DFT-r2SCAN predicts that the point defect S_C (site 1 of 2) in W2C [P-31m, no. 162] (site fraction 1/9) has a mean density of states in a window of roughly ±0.4 eV centred on E_F of 0.437 states/eV per atom. optB88-vdW gives a sheet of NbMoS4 [Cm] (2 layers) a cleavage energy E_cl of 0.58 J/m^2.